Calculated properties

Task: estimate the DFT (PBEsol) result for the Σ35 (513)[11-2] symmetric tilt grain boundary in fcc Ag (remark: not checked against measurements).
Answer: work of separation (W_sep) 1.90 J/m2

Task: estimate the DFT (r2SCAN) result for the Σ31 (7-32)[11-2] symmetric tilt grain boundary in fcc Rh (remark: not checked against measurements).
Answer: work of separation (W_sep) 4.11 J/m2

Q: What does RPBE give for the Σ9 (114)[1-10] symmetric tilt grain boundary in bcc Ta (remark: not checked against measurements; may depend on the cell's size)?
A: The work of separation (W_sep) is 3.86 J/m2.

Task: estimate the RPBE result for the bcc Mo(110)/Si (7.1 atoms/nm²)/bcc Mo(110) interface (from bottom to top, no twist between close-packed directions) (remark: the same calculation in r2SCAN missed its lab check; an idealized interface; the parted faces rebuild; a lower structure may exist).
Answer: W_sep (weakest cleavage plane) 4.09 J/m2

Task: estimate the RPBE result for CsCl-type RuAl(110) with 14.3 O/nm² at its interface with another CsCl-type RuAl(110) (from bottom to top, no twist between close-packed directions) (remark: the same calculation in r2SCAN missed its lab check; an idealized interface; the parted faces rebuild; a lower structure may exist).
Answer: W_sep (weakest cleavage plane) 1.18 J/m2

Task: estimate the RPBE result for the Σ59 (7-13)[11-2] symmetric tilt grain boundary in fcc Cu (remark: not checked against measurements).
Answer: work of separation (W_sep) 1.93 J/m2

Q: What does DFT (PBEsol) give for the Σ33 (441)[1-10] symmetric tilt grain boundary in fcc Al (remark: not checked against measurements)?
A: The work of separation (W_sep) is 1.78 J/m2.

Task: estimate the DFT (PBEsol) result for the CsCl-type NiAl(110) / 6.9 F atoms per nm² / CsCl-type NiAl(110) junction (listed from the bottom up, close-packed rows parallel) (remark: the same calculation in r2SCAN missed its lab check; an idealized interface; a lower structure may exist).
Answer: W_sep (weakest cleavage plane) 2.08 J/m2

Q: What does RPBE give for the Σ17 (410)[001] symmetric tilt grain boundary in rock-salt ZrN (remark: not checked against measurements)?
A: The work of separation (W_sep) is 1.17 J/m2.